{"formula": "Ruddlesden-Popper phase Sr4Hf3O10", "case": "(001) film at -2% biaxial strain, space group P21/c", "xc": "LDA", "remark": "not checked against measurements; the Ruddlesden-Popper cell can't hold tilts that may lower it", "strain energy E_strain relative to the zero-stress cell [meV per formula unit]": 141.9, "average in-plane stress (tensile positive) [GPa]": -3.4}
{"formula": "perovskite-structured LaLuO3", "case": "(111) film at 0% biaxial strain, space group Pnma", "xc": "LDA", "remark": "not checked against measurements", "strain energy E_strain relative to the zero-stress cell [meV per formula unit]": 10.6, "average in-plane stress (tensile positive) [GPa]": -1.5}